According to r²SCAN, Ca on Y's site next to interstitial H in cubic Y2O3 [Ia-3] (charge 0, on the Y site with 6 O at 2.28 Å) has a q_Bader(Y) for one atom 3.1 Å from the defect center of 2.19 e, a q_Bader(Y) for one atom 3.2 Å from the defect center of 2.18 e, a q_Bader(Y) averaged over 2 atoms 3.4 Å from the defect center of 2.20 e, a q_Bader(O) averaged over 2 atoms 3.5 Å from the defect center of -1.46 e, a q_Bader(Y) for one atom 4.1 Å from the defect center of 2.19 e and a q_Bader(Y) for one atom 4.2 Å from the defect center of 2.21 e.

At the r²SCAN level, a P–Y defect pair (P_Si–Y_Zr) in ZrSiO4 [I41/amd] (charge 0, atom: Y with 8 O at 2.22 to 2.44 Å, part of the defect) shows a net Bader charge on Y in the ground state of 2.30 e.

At the r²SCAN level, Y diffusion via vacancies in TiSi2 [Fddd] (substituting for Ti, as a complex with a vacant Ti site, axes ordered a < b < c) shows a Bader charge on Y in the most stable configuration of 1.38 e, an Y magnetic moment in the lowest-energy configuration of 0 Bohr magnetons, a ΔV_rel (ground state) of 12.6 Å³, a minimum Y-Si distance in the ground state of 2.68 angstrom and a minimum Y-Ti distance in the ground state of 3.17 angstrom.

According to r²SCAN, a P–Y defect pair (P_Si–Y_Hf) in HfSiO4 [I41/amd] (charge -2, atom: Y with 8 O at 2.22 to 2.39 Å, part of the defect) has a net Bader charge on Y in the ground state of 2.29 e.

At the r²SCAN level, an extra Y atom in amorphous W50Si20N30 (relaxed from the largest voids, mean over sites) (remark: a learned potential made the glass) shows a Bader partial charge of yttrium at the transition state of the lowest-activation-energy hop of 1.71 e, a QTAIM atomic volume of Y at the saddle point of the hop with the smallest migration barrier of 13.8 Å³, a magnetic moment of Y at the saddle point of the jump with the lowest migration barrier of 0 Bohr magnetons and a minimum Y–neighbour separation at the saddle point of the most facile hop of 2.22 angstrom.

According to r²SCAN, Y diffusion via vacancies in Ta2N [P-31m] (on the Ta sublattice, in a pair with one Ta vacancy) has a Bader charge on Y in the most stable configuration of 1.48 e, an Y magnetic moment in the lowest-energy configuration of 0 Bohr magnetons, a ΔV_rel (ground state) of 2.7 Å³ and a minimum Y-N distance in the ground state of 2.27 angstrom.

According to r²SCAN, Y diffusion via vacancies in W2C [P-31m] (on the W sublattice, in a pair with one W vacancy) has a Bader charge on Y in the most stable configuration of 1.61 e, an Y magnetic moment in the lowest-energy configuration of 0 Bohr magnetons, a ΔV_rel (ground state) of 0.3 Å³, a minimum Y-C distance in the ground state of 2.55 angstrom and a minimum Y-W distance in the ground state of 2.78 angstrom.

At the r²SCAN level, Y migration by the vacancy mechanism in W [Im-3m] (on W's site, paired with a vacancy of W) shows a QTAIM (Bader) net atomic charge of Y at the saddle point of 1.32 e, a m_Y at the TS of 0 Bohr magnetons, a relaxation volume ΔV_rel at the transition state of 2.9 Å³ and a shortest Y-W interatomic distance at the saddle point of 2.79 angstrom.